DFT results

compound & symmetry & case & theory & remark & result \\
\hline
polar orthorhombic (Pca21) ZrO2 with Mg on 3.12% of the cation sites and compensating vacancies on 1.56% of the O sites & - & (111) film at +2% biaxial strain, one quasi-random Zr31MgO63 cell, single domain, axis 1 the long one and 3 along the polarization as counted from fluorite & LDA & not checked against measurements & elastic constant C11 302 GPa; elastic constant C22 373 GPa; elastic constant C33 374 GPa; elastic constant C23 123 GPa; elastic constant C13 96 GPa; elastic constant C12 123 GPa \\
quartz (SiO2) & P3221, trigonal & P_Si-H_i complex, charge 0, C1 symmetry, atom: the defect's H, with 1 P as neighbours & r²SCAN & - & on-site force constant (stiffest axis, with all other atoms held) 21.5 eV/Å²; on-site force constant (middle axis, with all other atoms held) 7.24 eV/Å²; on-site force constant (softest axis, with all other atoms held) 5.35 eV/Å²; harmonic zero-point energy with H less that with D 89 meV \\
amorphous InGaZnO4 with a low mass density of 5.53 g cm⁻³ & - & O atom (bonded to 3 Ga; 2.44 Å from the defect) at an O vacancy holding one H (charge +1; as H on metal; the missing O was bonded to 1 In, 1 Ga and 1 Zn; nearest metals Ga at 1.7 Å, Zn at 2.0 Å, In at 2.3 Å, Ga at 2.8 Å and Ga at 3.3 Å) & LAK on r2SCAN geometries & such values missed their lab check; a learned potential made the glass; includes a lasting rearrangement of the glass & quadrupole coupling C_Q of ¹⁷O 5.59 MHz \\
rutile GeO2 & - & point defect Na_i & r2SCAN with HSE06 band edges & a lower state may be missing & highest stable charge 1 e; lowest stable charge 0.00 e \\
gaseous MoF4 & - & name: molybdenum tetrafluoride & binary-encounter-Bethe (BEB) theory on Hartree-Fock orbitals with an ωB97M-V threshold & not checked against measurements; Hartree-Fock's electronic state may differ from DFT's & peak total electron-impact ionization cross section 7.47 Å²; electron energy at the peak of the ionization cross section 120 eV \\
clean TiN(100) & - & reaction Ru(chd)(CO)3 → C9H7O3Ru* + H* (by C-H scission, with the H going to the surface's N; Ru(chd)(CO)3 = tricarbonyl(1,3-cyclohexadiene)ruthenium), 1.16 nm² surface unit cell, gas-phase pressure of 10 Pa & transition-state theory on r2SCAN+rVV10 & this method missed its lab check on sticking probabilities; with estimated vibrations & log10 of the prefactor of the reaction from the adsorbed state in s⁻¹ (250 °C) 13.6; log10 of the rate constant of the reaction from the adsorbed state in s⁻¹ (250 °C) 1.7 \\
gas-phase dissociative ionization e⁻ + TiCl(NMe2)2 → TiCl(NMe2) + NMe2⁺ + 2 e⁻ & - & - & B2GP-PLYP-D3(BJ)//ωB97X-D3(BJ) & not checked against measurements; a ground state's spin is unsure; the ion is taken intact, though it has a lower isomer & thermochemical threshold energy at 0 K 12.44 eV \\
4H-SiC & P63mc, hexagonal & O_C-O_i complex, 4H polytype, charge +1, spin 1/2, on the hexagonal site of C, about Cs symmetry, nucleus: C with 4 Si at 1.87 to 1.89 Å, 1.89 Å from the atom with the most spin & r2SCAN on HSE06 geometries & this charge is never the stable one & net spin on the atom (in its Voronoi cell) 0.065 electrons \\
gaseous Mg(NHMe) & - & name: (methylamido)magnesium & ωB97M-V//ωB97X-D3(BJ) & not checked against measurements & adiabatic ionization energy 6.91 eV \\
one Au atom on free-standing monolayer 1H-WSe2 with two neighbouring Se vacancies in the upper face & - & at the transition state for passing through & r2SCAN+rVV10 & - & deformation energy of the sheet 4.76 eV \\
reaction Ru(cyclo[CCHCHCHCHCH])(chd)* → Ru(chd)* + cyclo[CCHCHCHCHCH]* on Al-terminated RuAl(100) & - & chd: 1,3-cyclohexadiene & rev-vdW-DF2 & this method puts whole depositions too far uphill & reaction energy (each species adsorbed separately) 0.25 eV \\
an isolated pair of neutral Ni and I atoms & - & lowest electronic state found, classical scattering by the repulsive part of the potential, I striking Ni at rest, by laboratory energy & scalar-relativistic r2SCAN & not checked against measurements & nuclear stopping cross section (at 316 eV) 588 eV Å²; nuclear stopping cross section (at 949 eV) 1140 eV Å²; nuclear stopping cross section (at 3162 eV) 2110 eV Å²; nuclear stopping cross section (at 9486 eV) 3350 eV Å² \\